Simulation summary

| formula | space group | method | remark | energy of mixing from Li4OBr2 and Li4OCl2 in the I4/mmm structure [meV/atom] |
|---|---|---|---|---|
| orthorhombic Li$_{4}$OBrCl | Cmcm | LAK | doubtful: it includes the strain energy of another functional's geometry | 5.988 |
| orthorhombic Li$_{8}$O$_{2}$BrCl$_{3}$ | Amm2 | LDA | - | 4.197 |